Relaxed structures from a DFT study of these cases, among others:
- the reaction OH(surface) + HF(g) → F(surface) + H2O(g) on Ge(100)-(2×1), with one OH and one H on each dimer, and every OH on the same side of the row, after replacing 0.8 OH per nm² by F
- the reaction OH(surface) + 1/2 F2(g) → F(surface) + 1/2 O2(g) + 1/2 H2(g) on Ge(100)-(2×1), with one OH and one H on each dimer, and every OH on the same side of the row, after replacing 0.8 OH per nm² by F
- the removal of one surface atom as GeF(g) on Ge(100)-(2×1), with one OH and one H on each dimer, and every OH on the same side of the row, after replacing 0.8 OH per nm² by F
- the removal of one surface atom as GeH(g) on Ge(100)-(2×1), with one OH and one H on each dimer, and every OH on the same side of the row
- the reaction OH(surface) + HF(g) → F(surface) + H2O(g) on Ge(100)-(2×1), with one OH and one H on each dimer, and every OH on the same side of the row, after replacing 1.6 OH per nm² by F
- the reaction OH(surface) + 1/2 F2(g) → F(surface) + 1/2 O2(g) + 1/2 H2(g) on Ge(100)-(2×1), with one OH and one H on each dimer, and every OH on the same side of the row, after replacing 1.6 OH per nm² by F
- the removal of one surface atom as GeF(g) on Ge(100)-(2×1), with one OH and one H on each dimer, and every OH on the same side of the row, after replacing 1.6 OH per nm² by F
- the removal of one surface atom as GeF2(g) on Ge(100)-(2×1), with one OH and one H on each dimer, and every OH on the same side of the row, after replacing 1.6 OH per nm² by F

They can include metastable forms and reference structures, such as a clean host or a free molecule. Learned potentials proposed many of the starting structures, and made any amorphous part.

The surface at one coverage (FGe56H23O3), relaxed in r2SCAN+rVV10 with the first 32 atoms held:
83
Lattice="11.3135 0 0 0 11.3135 0 0 0 31" pbc="T T F"
H 3.679 0.85 2.012
H 9.329 0.845 2
H 4.81 1.982 2.005
H 10.466 1.981 2.005
H 0.845 3.673 2
H 6.507 3.678 2.012
H 1.98 4.81 2.005
H 7.639 4.811 2.005
H 3.673 6.502 2
H 9.335 6.507 2.012
H 4.809 7.637 2.005
H 10.467 7.639 2.005
H 0.85 9.335 2.012
H 6.502 9.33 2
H 1.982 10.467 2.005
H 7.637 10.466 2.005
Ge 2.828 0 2.94
Ge 8.485 0 2.94
Ge 0 2.828 2.94
Ge 5.657 2.828 2.94
Ge 2.828 5.657 2.94
Ge 8.485 5.657 2.94
Ge 0 8.485 2.94
Ge 5.657 8.485 2.94
Ge 1.414 1.414 4.354
Ge 7.071 1.414 4.354
Ge 4.243 4.243 4.354
Ge 9.899 4.243 4.354
Ge 1.414 7.071 4.354
Ge 7.071 7.071 4.354
Ge 4.243 9.899 4.354
Ge 9.899 9.899 4.354
Ge 11.293 0.02 5.763
Ge 2.808 2.85 5.761
Ge 8.506 2.802 5.759
Ge 0.023 5.64 5.76
Ge 5.635 5.678 5.761
Ge 2.842 8.466 5.763
Ge 8.465 8.507 5.761
Ge 5.679 11.296 5.761
Ge 4.249 1.421 7.093
Ge 7.071 4.237 7.085
Ge 9.908 7.08 7.092
Ge 1.408 9.899 7.104
Ge 1.414 4.244 7.25
Ge 4.235 7.069 7.248
Ge 9.897 1.408 7.254
Ge 7.074 9.902 7.251
Ge 8.508 5.638 8.436
Ge 5.663 2.832 8.469
Ge 11.306 8.492 8.489
Ge 2.846 11.306 8.456
Ge 8.483 -0.001 8.722
Ge 11.31 2.831 8.701
Ge 2.823 5.657 8.714
Ge 5.654 8.485 8.692
Ge 7.155 6.988 9.949
Ge 1.497 1.351 9.986
Ge 6.997 1.489 10.02
Ge 4.315 4.177 10.021
Ge 9.831 4.314 10.014
Ge 1.334 7.136 10.026
Ge 4.182 9.968 10.014
Ge 9.944 9.821 10.061
Ge 6.222 5.14 11.233
Ge 0.582 10.76 11.215
Ge 5.149 0.507 11.284
Ge 3.376 2.289 11.253
Ge 7.978 3.341 11.278
Ge 10.793 6.164 11.292
Ge 8.988 7.917 11.273
Ge 2.34 8.977 11.28
H 5.514 0.14 12.73
H 8.35 2.982 12.724
H 11.164 5.78 12.732
H 2.695 8.638 12.734
O 2.976 2.874 12.905
O 5.909 5.827 12.869
O 8.453 8.371 12.918
F 0.264 11.286 12.868
H 7.762 7.77 13.223
H 2.4 2.257 13.371
H 5.389 5.233 13.421

The surface at one coverage (F2Ge56H22O2), relaxed in r2SCAN+rVV10 with the first 32 atoms held:
82
Lattice="11.3135 0 0 0 11.3135 0 0 0 31" pbc="T T F"
H 3.679 0.85 2.012
H 9.329 0.845 2
H 4.81 1.982 2.005
H 10.466 1.981 2.005
H 0.845 3.673 2
H 6.507 3.678 2.012
H 1.98 4.81 2.005
H 7.639 4.811 2.005
H 3.673 6.502 2
H 9.335 6.507 2.012
H 4.809 7.637 2.005
H 10.467 7.639 2.005
H 0.85 9.335 2.012
H 6.502 9.33 2
H 1.982 10.467 2.005
H 7.637 10.466 2.005
Ge 2.828 0 2.94
Ge 8.485 0 2.94
Ge 0 2.828 2.94
Ge 5.657 2.828 2.94
Ge 2.828 5.657 2.94
Ge 8.485 5.657 2.94
Ge 0 8.485 2.94
Ge 5.657 8.485 2.94
Ge 1.414 1.414 4.354
Ge 7.071 1.414 4.354
Ge 4.243 4.243 4.354
Ge 9.899 4.243 4.354
Ge 1.414 7.071 4.354
Ge 7.071 7.071 4.354
Ge 4.243 9.899 4.354
Ge 9.899 9.899 4.354
Ge 11.293 0.022 5.764
Ge 2.81 2.845 5.758
Ge 8.505 2.807 5.761
Ge 0.02 5.639 5.76
Ge 5.633 5.679 5.763
Ge 2.849 8.466 5.764
Ge 8.468 8.504 5.758
Ge 5.676 11.292 5.762
Ge 4.239 1.412 7.097
Ge 7.069 4.242 7.09
Ge 9.903 7.076 7.096
Ge 1.413 9.901 7.098
Ge 1.42 4.243 7.239
Ge 7.071 9.893 7.243
Ge 9.895 1.413 7.255
Ge 4.243 7.074 7.258
Ge 5.656 2.829 8.461
Ge 8.482 5.659 8.454
Ge 0.005 8.488 8.473
Ge 2.829 11.308 8.475
Ge -0.001 2.842 8.695
Ge 2.823 5.654 8.706
Ge 5.67 8.483 8.712
Ge 8.48 11.301 8.704
Ge 1.467 1.358 10.013
Ge 6.984 1.463 10.007
Ge 4.333 4.194 10.012
Ge 9.846 4.342 10.001
Ge 7.157 6.993 10.016
Ge 1.334 7.122 10.019
Ge 9.948 9.813 10.022
Ge 4.191 9.968 10.019
Ge 3.388 2.282 11.217
Ge 7.942 3.377 11.199
Ge 2.303 9.005 11.245
Ge 0.54 10.764 11.241
Ge 5.147 0.502 11.297
Ge 6.175 5.156 11.294
Ge 10.785 6.189 11.297
Ge 9.014 7.944 11.292
H 5.51 0.158 12.745
H 5.818 5.505 12.742
H 11.163 5.789 12.727
H 8.624 8.324 12.727
F 8.416 2.913 12.831
F 2.938 2.716 12.858
O 2.657 8.655 12.963
O 0.349 10.937 13.021
H 11.232 0.439 13.295
H 2.128 9.238 13.523

The surface at one coverage (F3Ge56H21O), relaxed in r2SCAN+rVV10 with the first 32 atoms held:
81
Lattice="11.3135 0 0 0 11.3135 0 0 0 31" pbc="T T F"
H 3.679 0.85 2.012
H 9.329 0.845 2
H 4.81 1.982 2.005
H 10.466 1.981 2.005
H 0.845 3.673 2
H 6.507 3.678 2.012
H 1.98 4.81 2.005
H 7.639 4.811 2.005
H 3.673 6.502 2
H 9.335 6.507 2.012
H 4.809 7.637 2.005
H 10.467 7.639 2.005
H 0.85 9.335 2.012
H 6.502 9.33 2
H 1.982 10.467 2.005
H 7.637 10.466 2.005
Ge 2.828 0 2.94
Ge 8.485 0 2.94
Ge 0 2.828 2.94
Ge 5.657 2.828 2.94
Ge 2.828 5.657 2.94
Ge 8.485 5.657 2.94
Ge 0 8.485 2.94
Ge 5.657 8.485 2.94
Ge 1.414 1.414 4.354
Ge 7.071 1.414 4.354
Ge 4.243 4.243 4.354
Ge 9.899 4.243 4.354
Ge 1.414 7.071 4.354
Ge 7.071 7.071 4.354
Ge 4.243 9.899 4.354
Ge 9.899 9.899 4.354
Ge 5.635 0.021 5.762
Ge 2.847 2.806 5.759
Ge 8.466 2.848 5.758
Ge 5.682 5.634 5.758
Ge 11.292 5.677 5.76
Ge 2.81 8.506 5.757
Ge 8.501 8.467 5.757
Ge 0.021 11.297 5.761
Ge 9.901 1.419 7.093
Ge 1.413 4.241 7.087
Ge 4.251 7.074 7.08
Ge 7.069 9.898 7.091
Ge 7.073 4.237 7.248
Ge 9.893 7.072 7.244
Ge 1.42 9.904 7.245
Ge 4.24 1.415 7.252
Ge 2.846 5.648 8.436
Ge 0 2.834 8.466
Ge 5.656 8.485 8.46
Ge 8.49 11.31 8.453
Ge 5.656 2.83 8.704
Ge 8.479 5.66 8.702
Ge -0.001 8.488 8.685
Ge 2.831 11.311 8.711
Ge 7.122 1.319 9.996
Ge 1.344 1.488 10.009
Ge 9.958 4.181 10.021
Ge 4.178 4.322 10.004
Ge 1.502 7.01 9.958
Ge 6.976 7.119 10.01
Ge 4.324 9.831 10.013
Ge 9.854 9.983 10.002
Ge 9.033 2.251 11.209
Ge 0.587 5.111 11.19
Ge 3.356 7.955 11.247
Ge 7.937 9.034 11.201
Ge 10.822 0.505 11.288
Ge 2.339 3.329 11.266
Ge 5.126 6.17 11.293
Ge 6.166 10.799 11.287
H 11.169 0.156 12.738
H 2.684 2.999 12.723
H 5.501 5.792 12.73
H 5.819 11.164 12.732
F 8.575 2.669 12.848
F 0.263 5.633 12.837
F 8.378 8.614 12.843
O 2.88 8.512 12.877
H 2.239 7.921 13.289

The surface at one coverage (F4Ge56H20), relaxed in r2SCAN+rVV10 with the first 32 atoms held:
80
Lattice="11.3135 0 0 0 11.3135 0 0 0 31" pbc="T T F"
H 3.679 0.85 2.012
H 9.329 0.845 2
H 4.81 1.982 2.005
H 10.466 1.981 2.005
H 0.845 3.673 2
H 6.507 3.678 2.012
H 1.98 4.81 2.005
H 7.639 4.811 2.005
H 3.673 6.502 2
H 9.335 6.507 2.012
H 4.809 7.637 2.005
H 10.467 7.639 2.005
H 0.85 9.335 2.012
H 6.502 9.33 2
H 1.982 10.467 2.005
H 7.637 10.466 2.005
Ge 2.828 0 2.94
Ge 8.485 0 2.94
Ge 0 2.828 2.94
Ge 5.657 2.828 2.94
Ge 2.828 5.657 2.94
Ge 8.485 5.657 2.94
Ge 0 8.485 2.94
Ge 5.657 8.485 2.94
Ge 1.414 1.414 4.354
Ge 7.071 1.414 4.354
Ge 4.243 4.243 4.354
Ge 9.899 4.243 4.354
Ge 1.414 7.071 4.354
Ge 7.071 7.071 4.354
Ge 4.243 9.899 4.354
Ge 9.899 9.899 4.354
Ge 11.295 0.019 5.757
Ge 8.507 2.807 5.761
Ge 2.806 2.851 5.761
Ge 0.018 5.639 5.757
Ge 5.638 5.676 5.757
Ge 2.85 8.463 5.761
Ge 8.463 8.508 5.761
Ge 5.675 11.295 5.757
Ge 4.243 1.416 7.088
Ge 7.072 4.243 7.087
Ge 9.9 7.072 7.088
Ge 1.415 9.9 7.087
Ge 9.904 1.41 7.246
Ge 1.41 4.248 7.246
Ge 4.247 7.067 7.246
Ge 7.067 9.904 7.246
Ge 2.828 0.002 8.453
Ge 5.657 2.83 8.453
Ge 8.485 5.658 8.453
Ge 0 8.487 8.453
Ge 8.485 0.001 8.699
Ge 0 2.829 8.699
Ge 2.828 5.658 8.699
Ge 5.657 8.486 8.699
Ge 1.502 1.364 10.001
Ge 7.02 1.504 10
Ge 4.294 4.156 10.002
Ge 9.812 4.296 10.001
Ge 7.159 7.02 10.001
Ge 1.363 7.161 10
Ge 9.951 9.813 10.002
Ge 4.155 9.953 10.001
Ge 5.105 0.554 11.196
Ge 6.208 5.107 11.197
Ge 10.762 6.211 11.196
Ge 0.552 10.764 11.197
Ge 3.336 2.322 11.294
Ge 7.978 3.338 11.293
Ge 8.992 7.979 11.294
Ge 2.321 8.995 11.293
H 2.975 2.683 12.736
H 8.339 2.977 12.735
H 8.632 8.339 12.736
H 2.682 8.634 12.735
F 5.55 0.111 12.832
F 5.765 5.551 12.833
F 11.207 5.768 12.832
F 0.108 11.208 12.833
